Simulation summary

## bixbyite In2O3 (Ia-3, no. 206), Mg_In–V_O, charge +2, spin 1/2, on the In site with 6 O at a mean 2.19 Å, about C1 symmetry, nucleus: In with 5 O at 2.10 to 2.21 Å, 2.61 Å from the atom with the most spin
r2SCAN on HSE06 geometries results
remark: the isotropic part lacks core polarization
isotropic part of the ¹¹⁵In hyperfine interaction: -146 MHz
b(¹¹⁵In) (A∥ = a + 2b): 0.95 MHz

## ZnGaInO4 (P2/m, no. 10), Al_Ga–Zn_Ga, Ga and Zn ordered in rows, charge 0, spin 1/2, about Cs symmetry, nucleus: In with 6 O at 2.15 to 2.27 Å, 3.12 Å from the atom with the most spin
DFT-HSE06 results
remark: the isotropic part lacks core polarization
isotropic part of the ¹¹⁵In hyperfine interaction: -13.2 MHz
b(¹¹⁵In) (A∥ = a + 2b): -0.63 MHz

## ZB InP, V_In–V_P, charge +1, spin 1/2, about Cs symmetry, nucleus: In with 4 P at 2.54 to 2.57 Å, 2.56 Å from the atom with the most spin
DD-PBE0 on HSE06 geometries results
remark: the isotropic part lacks core polarization
isotropic part of the ¹¹⁵In hyperfine interaction: -90.7 MHz
b(¹¹⁵In) (A∥ = a + 2b): -1.91 MHz